Computed values

| crystal | space group | system | theory | VBM depth below vacuum [eV] |
|---|---|---|---|---|
| GdCuS<sub>2</sub> (gadolinium copper sulfide) | P2<sub>1</sub>/c | (110) facet, 9.3 Å thick film | HSE12s | 5.28 |
| RbAgS<sub>3</sub> (rubidium silver sulfide) | - | (001)-oriented film, ≈10-Å-thick layer with the outermost S substituted by O, indices in the ordered crystal's lattice basis | vdW-DF2 | 4.54 |
| antiperovskite Sr<sub>3</sub>GeO | Pnma | (001) facet, 14.1 Å thick film | DFT-PBEsol | 1.85 |
| ZrTi2Sn2S10 | - | sheet | N12 | 6.36 |